Simulation summary

When a C atom (bonded to 3 H and Ga, and to Co of the surface) of intact adsorbed GaMe3 on bare Co(0001) (coverage 1.19 per nm²) is calculated with RPBE ΔSCF on r2SCAN+rVV10 geometries (remark: its lab check passed, but had no case like this; at best metastable, as a reacted form is lower), the core-level C 1s binding energy (from the Fermi level, calibrated to one measured line) is 283.09 eV.
When the reaction Ir(EtCp)(CO)2* → Ir(cyclo[C(CHCH3)CHCHCHCH])(CO)2* + H* on Ir(111) is calculated with harmonic transition-state theory on optB88-vdW//rev-vdW-DF2 (remark: the same calculation in rev-vdW-DF2 missed its lab check on barriers; an adsorbate's ring lies on the surface, and has nearly left its metal), the log10 of the forward rate constant in s⁻¹ (200 °C) is 8.5, the log10 of the forward rate constant in s⁻¹ (300 °C) is 9.3, the log10 of the forward rate constant in s⁻¹ (400 °C) is 9.9 and the log10 of the backward rate constant in s⁻¹ (300 °C, per site at unit coverages) is 4.2.
When CH<sub>2</sub>C adsorbed on the AlCl-precovered (4.9 nm⁻²), Al/Rh-terminated RhAl(110) surface (1.01 nm² cell) is calculated with RPBE//rev-vdW-DF2 (remark: the same calculation in rev-vdW-DF2 missed its lab check on clean surfaces), the formation energy (against CH4(g) and H2(g)) is 3.72 eV and the change in adsorption energy from the clean surface (positive if weaker) is 0.36 eV.
When the aqueous cleavage of the Ge-Ge bond of Ge(OGeH3)3-GeH3 (a cluster model of germanium under its native oxide) by HF (3 further explicit waters, etchant at 1 mol/L, associative path) is calculated with r2SCAN-D4/SMD//B3LYP-D4 (remark: this method missed its lab check), the Gibbs energy of the reactant complex relative to the separated reactants (25 °C) is 14.5 kJ/mol, the Gibbs energy of the first transition state relative to the separated reactants (Ge-F forms and 2 H transfers, 25 °C) is 38.8 kJ/mol, the Gibbs energy of the first intermediate relative to the separated reactants (adduct, 25 °C) is 36.1 kJ/mol, the Gibbs energy of the second transition state relative to the separated reactants (Ge-Ge breaks, 25 °C) is 150.2 kJ/mol, the Gibbs energy of the second intermediate relative to the separated reactants (with the bond broken and a new group on the center, 25 °C) is 134.6 kJ/mol and the Gibbs energy of the third transition state relative to the separated reactants (2 H transfers, 25 °C) is 133.1 kJ/mol.
We ran DFT-r2SCAN on a Zn atom (bonded to 4 O; 2.80 Å from the defect) at an O vacancy holding two H (charge 0; as two H on metals; the missing O was bonded to 1 In and 2 Zn; nearest metals Zn at 1.9 Å, In at 2.1 Å, Zn at 2.1 Å, Zn at 2.8 Å and Zn at 3.0 Å) in amorphous In-Ga-Zn-O (In:Ga:Zn = 5:1:6) (remark: such values missed their lab check; a learned potential made the glass; includes a lasting rearrangement of the glass) and found that its quadrupole coupling C_Q of ⁶⁷Zn is 26.5 MHz and its field-gradient asymmetry η is 0.26.
We ran r2SCAN on HSE06 geometries on a complex of a Mg dopant on a Si site and antisite C on the Si sublattice (Mg<sub>Si</sub>–C<sub>Si</sub>) in 4H-SiC (4H polytype, charge -1, spin 1/2, on the quasi-cubic site of Si and the quasi-cubic site of Si, about C1 symmetry, nucleus: C with 4 Si at 1.88 to 1.90 Å, 2.91 Å from the atom with the most spin) and found that its net spin on the atom (in its Voronoi cell) is 0.043 electrons.
When the reaction N2H4(g) + C2H5* → N2H3* + C2H6(g) (exchange with a surface group; the molecule's H atom bonds to the surface group's C atom, and the rest of the molecule stays on the surface) at a surface Al atom on otherwise H-covered AlN(0001) (H on three top atoms in four, a neighbouring Al bears H, 1.00 nm² cell) is calculated with transition-state theory on r2SCAN+rVV10 (remark: not checked against measurements; the surface rearranged as it relaxed), the log10 of the rate of crossing the barrier in s⁻¹ (from the gas at 1 Torr, per free site, 1600 °C) is 4.4, the log10 of the rate constant of crossing the barrier in s⁻¹ (from the adsorbed state, 1100 °C) is 7.5, the log10 of the rate constant of crossing the barrier in s⁻¹ (from the adsorbed state, 1350 °C) is 8.3 and the log10 of the rate constant of crossing the barrier in s⁻¹ (from the adsorbed state, 1600 °C) is 8.9.
We ran DFT-r2SCAN on an excess Au atom in non-crystalline Ru<sub>46</sub>W<sub>28</sub>N<sub>26</sub> (relaxed from the largest voids, mean over sites) (remark: this method missed its lab check; a learned potential made the glass; other atoms move most in some hops; the glass settled further at some sites; single hops understate the barrier to diffusion) and found that its barrier of the easiest single hop is 1.83 eV and its solution energy at the easiest hop's saddle (against bulk Au) is 2.95 eV.
We ran ωB97M-V/SMD//B3LYP-D4 on the second transition state in the aqueous cleavage of the Si-O bond of Si(CH3)2-O in the ring Si(CH3)2O(SiH2O)3 (a cluster model of a low-k organosilicate) by OH⁻ (3 further explicit waters, etchant at 1 mol/L, associative path; at this point: Si-O breaks) and found that its Si-O Wiberg bond order (bond to the leaving group) is 0.19, its intrinsic atomic orbital charge on the central Si is 1.66 e and its intrinsic atomic orbital charge on the leaving O is -1.04 e.
When a complex of a Sc dopant on a Hf site and a Mg dopant on a Hf site (Sc<sub>Hf</sub>–Mg<sub>Hf</sub>) in ordered Hf<sub>0.5</sub>Zr<sub>0.5</sub>O<sub>2</sub> [Pc] (polar orthorhombic phase, Hf and Zr in alternate (001) planes, charge -1, atom: Sc with 7 O at 2.10 to 2.37 Å, part of the defect) is calculated with DFT-r2SCAN, the Bader charge of Sc (ground state) is 2.11 e.
When a substrate-free layer, 0.57 nm thick, parallel to the (001) plane of tetragonal TaP [I4<sub>1</sub>md] (4 atomic layers, unlike faces with the top one Ta-terminated, with 9 N atoms/nm² adsorbed in an ordered layer on the top face, 300 K, current along the less conductive in-plane <100> axis) is calculated with DFT-r2SCAN (remark: not checked against measurements), the ballistic conductance per width is 4.98 G₀/nm, the ballistic conductance per cross-sectional area is 0.677 ×10¹⁵ S/m², the ratio to the bulk's ballistic conductance per area is 13.3 and the ratio to the bulk's conductivity (at the same constant relaxation time) is 7.87.
We ran optB88-vdW//rev-vdW-DF2 on HCOOH(ads) → CHOH(ads) + O(ads) on Ru(10-15) at a CO precoverage of 8.9 nm⁻² (1.35 nm² cell) (remark: not checked against measurements; the layer rearranges into a higher form than its reference, and a lower one may exist; the search may have missed a lower arrangement of the layer) and found that its reaction energy (each species adsorbed separately) is 0.39 eV.
We ran DFT-r2SCAN on Pca21-phase Hf<sub>0.5</sub>Zr<sub>0.5</sub>O<sub>2</sub> with silicon on 3.12% of its cation sites and charge-uncompensated vacancies on 3.12% of its O sites (stress-free, one quasi-random Zr16Hf15SiO62 cell, uniform polarization reversal through the tetragonal structure) (remark: the same calculation in r2SCAN+rVV10 missed its lab check; real films switch at far lower fields) and found that its intrinsic coercive field from the path's steepest slope (forward) is 8.0 MV/cm and its intrinsic coercive field from the path's steepest slope (backward) is 4.5 MV/cm.
We ran optB86b-vdW on a 3-layer stack of α-In2Se3-type In2S3 (fourfold side down) in AbBcA BaAcB AbBcA stacking (sites lettered from the bottom, anions in capitals) (remark: not checked against measurements; rough, as the gap is nearly or fully closed) and found that its spacing between the facing atomic planes of layers 1 and 2 (from the bottom) is 2.916 Å and its spacing between the facing atomic planes of layers 2 and 3 (from the bottom) is 2.915 Å.
When a Si atom (bonded to 2 O at 1.61 to 1.62 Å and 2 Si at 2.31 to 2.35 Å; bonded to the added O; 0.9 Å into the Si from the interface) at interstitial O (charge 0; 0.3 Å into the Si from the interface) in a stack of SiO2 on Si(110) is calculated with PBEsol ΔSCF on HSE06 geometries (remark: atoms' shifts narrowly missed their lab check; one small model of the interface; the frozen core made Si's shifts 12% too large in test molecules), the core-level Si 2p binding-energy shift (relative to the mean line inside the Si without the defect) is 1.31 eV, the initial-state part of the Si 2p shift (relative to the mean line inside the Si without the defect) is 0.55 eV and the final-state (screening) part of the Si 2p shift (relative to the mean line inside the Si without the defect) is 0.76 eV.
We ran HSE06 on r2SCAN geometries on a Ga atom (bonded to 4 O at 1.82 to 1.89 Å) in amorphous Ga-Zn-O with Ga:Zn = 1:5 (defect-free, quenched sample 4) (remark: such values missed their lab check; a learned potential made the glass) and found that its quadrupole coupling C_Q of ⁷¹Ga is 18.9 MHz.
We ran DFT-PBEsol on tetragonal TiO<sub>2</sub> [P4<sub>2</sub>/mnm] (rutile-type structure, in shear on (001) along [010], other stresses relaxed) (remark: past the first instability in r2SCAN) and found that its true shear stress (at 24.5% shear strain) is 27.6 GPa, its true shear stress (at 28% shear strain) is 30.6 GPa, its true shear stress (at 29.8% shear strain) is 31.7 GPa, its true shear stress (at 30.8% shear strain) is 32.1 GPa, its true shear stress (at 31.5% shear strain) is 31.9 GPa and its true shear stress (at 32.4% shear strain) is 31.3 GPa.
When the surface step Rh(acac)3* → Rh(CH<sub>3</sub>C(O)CHC(CH<sub>2</sub>)O)(acac)2* + H* on a slab of Rh(211) carrying 5.6 preadsorbed O atoms per nm² (1.78 nm² cell, acac: acetylacetonate) is calculated with harmonic transition-state theory on r2SCAN+rVV10//rev-vdW-DF2 (remark: the same calculation in rev-vdW-DF2 missed its lab check on clean surfaces' barriers; the slab's lower magnetic state isn't used; may be too fast, as any rise to the separated fragments isn't counted), the log10 of the forward rate constant in s⁻¹ (200 °C) is 8.6, the log10 of the forward rate constant in s⁻¹ (300 °C) is 9.2 and the log10 of the forward rate constant in s⁻¹ (400 °C) is 9.7.
We ran DFT-r2SCAN on an O atom (bonded to 3 Ga; 3.25 Å from the defect) at an O vacancy with one H 2.2 Å away (charge -1; as H on metal; the missing O was bonded to 3 Ga; the metals nearest to the vacant site are Ga at 1.5 Å, Ga at 1.6 Å, Ga at 2.2 Å, In at 3.2 Å and Ga at 3.4 Å) in amorphous In-Ga-O with In:Ga = 1:5 (remark: not checked against measurements; a learned potential made the glass; metals trap two of the electrons, and in HSE06 such forms are almost never as stable as charge +1; without the cell's charged background, about 0.2 eV higher per unit of positive charge; with the core hole its sign may differ) and found that its initial-state O 1s binding-energy shift (relative to its element's mean in the defect-free film) is 0.07 eV and its initial-state O 1s binding-energy shift (relative to the same atom without the defect) is -0.29 eV.
We ran r2SCAN on r2SCAN+rVV10 geometries on one CO2 molecule in amorphous phase of As<sub>2</sub>Se<sub>3</sub> (at one cell's lowest site, centred 2.81 Å from the nearest atom of the undisturbed glass, closest contact O to As 3.11 Å) (remark: not checked against measurements; a learned potential made the glass) and found that its solution energy (from the free gas, negative if bound) is 0.06 eV.
We ran HISS on an O interstitial (O<sub>i</sub>) in hexagonal La<sub>2</sub>O<sub>3</sub> (net spin 1 μB at charge -1 and 0 μB at charge -2) (remark: one charge is never the lowest (negative U)) and found that its mass-weighted displacement ΔQ between the charge states (-1/-2) is 3.99 amu^½ Å and its largest displacement of an atom between the charge states (-1/-2) is 0.19 Å.
When the reaction Sc* + CH3COOH(g) → Sc(CH3COO)* + H* (on O) at a top Sc atom (originally bonded to 5 O) on adsorbate-free Sc<sub>2</sub>O<sub>3</sub>(111) (bixbyite) (1.67 nm² cell) is calculated with rev-vdW-DF2//r2SCAN+rVV10 (remark: not checked against measurements; a state may be metastable), the reaction energy of the ligand's uptake is -2.07 eV.
When a complex of F at an interstitial site and a Mo dopant on an In site (F<sub>i</sub>–Mo<sub>In</sub>) in bixbyite In<sub>2</sub>O<sub>3</sub> (charge 0, spin 1, on the In site with 6 O at a mean 2.19 Å, about C1 symmetry, nucleus: Mo with 6 O at 1.96 to 2.17 Å and 1 F at 2.07 Å, part of the defect and with the most spin) is calculated with r2SCAN on HSE06 geometries (remark: transition-metal guests' couplings missed their lab check; the orbital term is left out, and may be large), the isotropic ⁹⁵Mo hyperfine coupling a is 81.3 MHz and the axial ⁹⁵Mo hyperfine coupling b (A∥ = a + 2b) is -10.2 MHz.
We ran DFT-HSE06 on a vacant oxygen site near the boundary between the Al<sub>2</sub>O<sub>3</sub> overlayer and indium-terminated InP(001) (0.1 Å into the amorphous Al2O3 from interface 1, the upper cation-terminated (001) face of InP against Al2O3, at a site bonded to 1 Al + 2 In) (remark: one site in one model; includes a wider rearrangement of the stack; not converged with the cell's size; a lower structure may be missing; this method missed its lab check) and found that its transition level above valence band of InP (+2/0) is 0.40 eV, its transition level below conduction band of InP (+2/0) is 0.93 eV, its transition level above valence band of amorphous Al2O3 (+2/0) is 2.10 eV and its transition level below conduction band of amorphous Al2O3 (+2/0) is 3.33 eV.
When interstitial-type O defect near the boundary of non-crystalline HfO<sub>2</sub> on non-crystalline InGa<sub>3</sub>Zn<sub>2</sub>O<sub>8</sub> (1.1 Å into the amorphous InGa3Zn2O8 from interface 1, bonded to 1 Hf + 1 O at charge +2, bonded to 1 Ga + 1 Hf + 1 In at charge -2) is calculated with TASK (remark: one site in one model; includes a wider rearrangement of the stack; not converged with the cell's size; the same calculation in HSE06 missed its lab check), the effective correlation energy U (charge 0) is -0.03 eV and the effective correlation energy U (charge -1) is -0.27 eV.
We ran DFT-r2SCAN on a Zn atom (bonded to 4 O at 1.91 to 2.05 Å) in amorphous In-Zn-O with In:Zn = 1:5 (defect-free, quenched sample 5) (remark: such values missed their lab check; a learned potential made the glass) and found that its quadrupole coupling C_Q of ⁶⁷Zn is 28.4 MHz and its field-gradient asymmetry η is 0.67.
We ran PBEsol ΔSCF on r2SCAN+rVV10 geometries on an N atom (bonded to H and 2 C, and to Mo of the surface) of intact adsorbed HNEtMe on clean Mo(110) surface (coverage 0.89 per nm²) (remark: its lab check passed, but had no case like this) and found that its core-level N 1s binding energy (from the Fermi level, calibrated to one measured line) is 399.95 eV.
When an O atom (bonded to 2 Ga and 1 Zn; 2.99 Å from the defect) at an O vacancy (charge 0; the missing O was bonded to 3 Ga; nearest metals Ga at 1.5 Å, Ga at 1.9 Å, Ga at 2.2 Å, Ga at 3.1 Å and Zn at 3.4 Å) in amorphous Ga-Zn-O with Ga:Zn = 2:1 is calculated with LAK on r2SCAN geometries (remark: such values missed their lab check; a learned potential made the glass; includes a lasting rearrangement of the glass), the quadrupole coupling C_Q of ¹⁷O is 5.54 MHz.
When the band of the antisymmetric Hf-Cl stretch of Cl bonded to Hf (2 modes per cell) at the reacting site after the step O-H* + HfCl4 → O-HfCl3* + HCl on α-quartz SiO<sub>2</sub>(0001) with 9.7 geminal silanols per nm² (1.4 nm² cell) is calculated with DFT-PBEsol (remark: the product may have lower forms), the mean length of the stretching bonds is 2.337 Å.
We ran r2SCAN ΔSCF on HSE06 geometries on an O atom (bonded to 3 Hf at 2.02 to 2.29 Å; 2.5 Å from the defect's centre; 4.5 Å into the amorphous HfO2 from the SiO2/HfO2 interface nearest the channel's lower face) at an O vacancy (charge 0; 4.8 Å into the amorphous HfO2 from the SiO2/HfO2 interface nearest the channel's upper face) in a stack of film of HfO<sub>2</sub> on SiO<sub>2</sub>-covered Si(110) (remark: atoms' shifts narrowly missed their lab check; one small model of the interface) and found that its core-level O 1s binding-energy shift (relative to the same atom without the defect) is 0.15 eV.
When a complex of H at an interstitial site and an Y dopant on a Hf site (H<sub>i</sub>–Y<sub>Hf</sub>) in o-HfO<sub>2</sub> [Pca2<sub>1</sub>] (charge +1, spin 1/2, about C1 symmetry, nucleus: Y with 8 O at 2.14 to 3.06 Å and 1 H at 2.75 Å, part of the defect, 2.39 Å from the atom with the most spin) is calculated with PBEsol on HSE06 geometries (remark: the electron may be partly the host's own; the isotropic part lacks core polarization), the isotropic ⁸⁹Y hyperfine coupling a is 0.97 MHz and the axial ⁸⁹Y hyperfine coupling b (A∥ = a + 2b) is -0.53 MHz.
We ran rev-vdW-DF2 on AlHCl adsorbed on Al/Cu-terminated θ-CuAl<sub>2</sub> (101) slab (remark: this method missed its lab check) and found that its formation energy (against Al(s) and HCl(g)) is -1.60 eV.